First-principles data

## tetragonal Sr4Sb2O in I4mm, ε_[001] = -2%, uniaxial
GGA-PBEsol results
average Poisson strain: 0.463 %

## rhombohedral HfLi2Cl6 in R-3, ε_[11-20] = -2%, uniaxial
HSE06+D3 results
average Poisson strain: 0.358 %

## wurtzite GaN, ε_[1-100] = -1.2%, uniaxial
r2SCAN meta-GGA results
average Poisson strain: 0.302 %

## SrCa3S4 in P4/mmm, +1.5% uniaxial strain along [110]
r2SCAN meta-GGA results
average Poisson strain: -0.216 %

## tetragonal CoZn3N in P4/mmm, ε_[001] = +1%, uniaxial
r2SCAN meta-GGA results
average Poisson strain: -0.334 %

## Bi2Te3-type In2Te3 in R-3m, +1.2% uniaxial strain along [0001]
r²SCAN+D3(BJ) results
average Poisson strain: -0.195 %

## rhombohedral In3Te4 in R-3m, ε_[1-100] = -0.75%, uniaxial
r²SCAN+D3(BJ) results
average Poisson strain: 0.250 %

## BaZnGa2Al in I-4m2, -1% uniaxial strain along [001]
r2SCAN meta-GGA results
average Poisson strain: 0.301 %